Calculations on the etch step (*Si)(*SiH)SiCl2 + Cl2(g) → (*SiH)SiCl3 + *SiCl (Cl2 breaking the Si-Si back bond; once the site has reacted with 1 HCl) on slab of Si(110) whose top-layer atoms are each capped with one H (A_cell = 1.25 nm²) with RPBE//r2SCAN+rVV10 (remark: not checked against measurements) yield an adsorption energy before reaction (negative if bound) of 0.14 eV and a reaction energy (from the separated reactants to the product) of -3.74 eV.
With ωB97M(2)//PBE0-D3(BJ), we obtain for the gas-phase reaction Zn(OMe)2 + H2O → Zn(OH)(OMe) + MeOH (remark: not checked against measurements; the saddle lies below the separated products; the reactants first form a complex; the barrier from the reactants' complex may be much higher) an activation enthalpy at 298 K (one step, from separated reactants) of -21.4 kJ/mol.